According to r2SCAN+rVV10, Fm-3m BaTe(100) on P-3m1 Pd3P2S8(0001) has a work of separation of 0.13 J m-2, a shortest film–substrate distance of 3.37 angstrom and a dipole potential step across the interface of -0.38 eV.

At the r2SCAN with HSE06 band edges level, crystalline CrNb on amorphous Al2O3 with 2 O/nm² between them (remark: a learned potential made the glass; doubtful) shows a p-type Schottky barrier of 4.406 eV.

According to DFT (r2SCAN), F as an interstitial at the interface of Ge on Si(110) (0.8×10¹⁴ per cm²) has an E<sub>seg</sub> (from bulk Si) of -0.01 eV and an E<sub>seg</sub> (from bulk Ge) of 0.16 eV.

At the r2SCAN+rVV10 level, a cubic LaSe (100)/cubic Co<sub>2</sub>MnSn (100) junction shows a work of separation of 2.16 J m-2, a shortest film–substrate distance of 2.15 angstrom and a contact potential difference (CPD) of -1.90 eV.

According to HSE06 with r2SCAN's spin-orbit shift, a HfSSe/HfS<sub>2</sub> van der Waals heterostructure has a theoretical band gap of HfS<sub>2</sub> of 2.007 eV and a theoretical band gap of HfSSe of 1.411 eV.

According to r2SCAN+rVV10 with HSE06 band edges, P41212 MgAs4(100) on P-4m2 CdZnTe2(100) [zincblende (110)] has a VBO (MgAs<sub>4</sub> − CdZnTe<sub>2</sub>) of -0.22 eV and a CBO (MgAs<sub>4</sub> − CdZnTe<sub>2</sub>) of -0.34 eV.

At the r2SCAN with HSE06 band edges level, Mo3Ge on H-terminated diamond(001) (remark: this method failed its lab check) shows an n-type Schottky barrier of 4.89 eV and a p-type Schottky barrier of 0.41 eV.

At the r2SCAN with HSE06 band edges level, crystalline MoTiC2 on amorphous HfSiO4 with 2 O/nm² between them (remark: a learned potential made the glass; doubtful) shows a p-type Schottky barrier of 3.227 eV.